Calculated properties

Task: estimate the DFT-PBEsol result for Hf<sub>6</sub>CNO (space group P312) (remark: without LO-TO splitting).
Answer: top zone-centre optical mode 615 cm⁻¹

Task: estimate the HSE06+D3 result for MgTe (space group R-3m) (+1% axial strain in the [11-20] direction) (remark: without LO-TO splitting).
Answer: top zone-centre optical mode 259 cm⁻¹